DFT results

α-cristobalite SiO₂(101) surface with 4.9 single silanol groups per nm², band of the Hf-O stretch of O bonded to Hf and Sn (one mode per cell) at the reacting site after the step Sn-O-H* + HfCl4 → Sn-O-HfCl3* + HCl (earlier: SnCl4 binds at O-H and loses Cl as HCl, then H2O replaces the grafted group's Cl with OH, releasing HCl (three times)), A_cell = 1.6 nm² / rev-vdW-DF2 (remark: not checked against measurements; the product may have lower forms; less sure, as it couples to atoms that were held) / infrared intensity (per cell, field normal to the surface) 30 km/mol